[HSE] Ge4SSe2Te (space group Pm), +0.75% biaxial strain in the (001) plane: computed direct gap Eg,dir = 1.218 eV